Simulation summary

Pb₆S₇Sn in R-3, -2% [11-20] uniaxial strain by PBEsol -> volume 25.2 Å³ per atom
NaScZn4As4 in P2/m by LDA -> volume 18.5 Å³ per atom